Simulation summary

At the r2SCAN level, BaTe2O6 (space group Cmcm) shows a work of adhesion at the interface with Ag(001) calculated with the r2SCAN functional of 0.08 J/m2, a r²SCAN-calculated excess energy per unit area of the interface with Ag(001) of 1.62 J/m2 and a ratio of work of adhesion to work of cohesion for the interface with Ag(001) (DFT-r2SCAN) of 0.04.